First-principles data

KIrS₂ in P3̄m1, #164
functional: optB88-vdW
electron effective mass: 0.45 m_e